Calculated properties

Task: estimate the optB88-vdW//rev-vdW-DF2 result for ZnCl adsorbed on Ru(0001) precovered with 15.7 Zn per nm² (1.02 nm² cell) (remark: the same calculation in rev-vdW-DF2 missed its lab check on clean surfaces; an adsorbed state may be short-lived).
Answer: change in adsorption energy from the clean surface (positive if weaker) 0.79 eV

Task: estimate the r²SCAN with half a core hole result for an O atom (neighbours Ga at 1.81 Å (which has 4 O), Ga at 1.89 Å (5 O), Ga at 2.02 Å (5 O)) in amorphous Ga-Zn mixed oxide with a molar Ga-to-Zn ratio of 5:1 (no defects, quench #1, broadening = 1 eV, energy calibrated to expt. ZnO peak) (remark: such values missed their lab check; a learned potential made the glass).
Answer: onset of the O K-edge absorption (where the cross-section reaches 0.25 Mb) 532.92 eV, centroid of the O K-edge absorption (over 528 to 548 eV) 539.39 eV, peak energy of the O K-edge absorption (1st of 3 peaks) 535.0 eV, peak energy of the O K-edge absorption (2nd of 3 peaks) 539.9 eV and peak energy of the O K-edge absorption (3rd of 3 peaks) 547.0 eV

Q: What does r²SCAN molecular dynamics give for the recoil ejection of HfBr from the surface of m-HfO2(-111) surface, modified from bare by replacing O with 2 Br (0.8 nm⁻²) (whole HfBr group kicked away from the surface along its normal, ligands shared with neighbours included, 6 Hf-O and 1 Br-Hf surface bonds, Hf 2.67 Å below the topmost atom, 1.31 nm² slab cell at 0 K) (remark: not checked against measurements; it probably comes clear as an ion, and the cost of making it neutral is counted; it passes close to another atom; the threshold for a recoil of one of its atoms alone could be quite different)?
A: The threshold recoil energy (at which the Hf leaves as HfBrO2) is 19.8 eV.

Q: What does DFT (r2SCAN) give for an aluminum-on-carbon substitution in 4H-SiC (quasi-cubic C site, spin moment 1 μB in charge state +4 and 2 μB in charge state +3) (remark: it has rearranged away from the named sites; the spin is unsure; a lower electronic state was found; one charge would lose its carrier to a band; such values missed their lab check)?
A: The relaxation energy (charge +3, from the geometry of charge +4) is 1.04 eV.

Task: estimate the DFT (r2SCAN) result for vacancy-assisted tungsten migration in TaN (P-62m) (occupying the Ta lattice site, associated with a missing Ta atom) (remark: not checked against measurements; a lower path may be missing; activation energies built on it missed their lab check).
Answer: migration barrier (within the (001) plane) 4.41 eV, upper bound on the migration barrier (in all three dimensions) 5.79 eV and top of the highest hop in which the guest moves (above the lowest guest-vacancy pair) 4.37 eV

Task: estimate the HSE06 ΔSCF on r²SCAN+rVV10 geometries result for a C atom (in C2H6Al; bonded to 2 H, C and Al) of the adsorbed product of the step O-AlEt2* → O-AlHEt* + CH2=CH2 (earlier: AlEt3 monomer binds at O-H and loses Et as C2H6) on silanol-terminated SiO2 (α-cristobalite, (101) face) with 4.9 single ≡Si–OH sites per nm² (at a coverage of 0.61/nm²) (remark: not checked against measurements; the product may have lower forms).
Answer: core-level C 1s binding-energy shift (relative to C bonded to 2 H, C and Al in gaseous AlEt3) -0.48 eV

Q: What does rev-vdW-DF2 give for CH3CH(CH3)NC(CH2)NC(CH2)CH3 on Al/Cu-terminated η2-CuAl(001) (axis setting b < c < a)?
A: The shortest bond from adsorbate C to surface Al is 2.10 Å, the shortest bond from adsorbate N to surface Al is 1.93 Å, the longest C-C bond length within the adsorbate is 1.53 Å and the longest C-N bond length within the adsorbate is 1.49 Å.

Q: What does HSE06 on r²SCAN geometries give for Na interstitial at the perfect 1/3⟨11-20⟩(0001) screw dislocation in GaN (P63mc) (Burgers vector 1/3⟨11-20⟩, line along ⟨11-20⟩, core structure: shuffle set, in the middle of a six-membered ring, one defect per 12.7 Å of line) (remark: not checked against measurements)?
A: The most stable charge state (at the core, Fermi level at mid-gap) is 1 e, the most stable charge state (in the bulk, Fermi level at mid-gap) is 1 e, the transition level above the bulk valence band (+2/+1, at the core) is 0.69 eV, the transition level above the bulk valence band (+1/0, at the core) is 1.93 eV and the transition level above the bulk valence band (0/-1, at the core) is 2.21 eV.

Task: estimate the r²SCAN molecular dynamics result for one impact of a neutral 75 eV Ar atom on initially bare Si(100), with buckled dimers (p(2×2)), after adding 13.5 F per nm² (incident along the normal, aimed at a point 0.1 Å from the middle of the widest gap between the top atoms, on a line that passes 1.44 Å from F 0.5 Å below the top and 0.89 Å from Si 3.5 Å below the top, slab at 0 K) (remark: not checked against measurements; the slab is thin for this impact; one trajectory, not a mean).
Answer: relaxed depth of the Ar that stays (below the host's highest atom, negative above it) 4.1 Å, distance from the Ar that stays to the nearest Si atom (after relaxing) 2.86 Å, number of the slab's bonds left broken (between the atoms that remain, after relaxing) 8 and number of new bonds in the slab (between the atoms that remain, after relaxing) 7

Q: What does r²SCAN on r²SCAN+rVV10 geometries give for a surface Mo atom (bonded to H and 10 Mo, and to C of the adsorbate; level with the adsorbate-free surface's top heavy atom; one of 2 alike) beside reacted SiMe3F (split into C2H6FSi (on Mo) and CH3 (on Mo)) on bare Mo(110) slab (at a coverage of 0.89/nm²) (remark: other products may be lower)?
A: The Bader charge of Mo (ground state) is 0.12 e and the Bader charge of Mo (with the core hole, counting its charge) is -0.32 e.

Q: What does HSE06 on r²SCAN geometries give for interstitial lithium at the 30° Shockley partial with an indium core in InP (F-43m) (Burgers vector 1/6⟨112⟩, line along ⟨110⟩, glide plane (111), core structure: glide set, with its core atoms paired along the line, one defect per 16.7 Å of line) (remark: the same calculation in r2SCAN missed its lab check in Si; includes the potential of a charged line, which depends on the cell)?
A: The binding energy to the dislocation (positive if they attract, Fermi level 0.83 eV above the valence band) is 0.33 eV and the binding energy to the dislocation (positive if they attract, Fermi level 1.33 eV above the valence band) is 0.33 eV.

Q: What does DFT (r2SCAN) give for an O atom (neighbours Ga at 1.81 Å (which has 4 O), In at 2.18 Å (6 O), In at 2.32 Å (5 O); 3.13 Å from the defect) at an O vacancy holding one H (charge -1; as H on metal; the missing O was bonded to 1 In and 2 Ga; nearest metals Ga at 1.7 Å, In at 1.9 Å, Ga at 2.1 Å, Ga at 3.1 Å and Ga at 3.6 Å) in amorphous In-Ga mixed oxide with a molar In-to-Ga ratio of 1:5 (remark: such values missed their lab check; a learned potential made the glass; metals trap two of the electrons, and in HSE06 such forms are almost never as stable as charge +1)?
A: The quadrupole coupling C_Q of ¹⁷O is -3.83 MHz and the field-gradient asymmetry η is 0.62.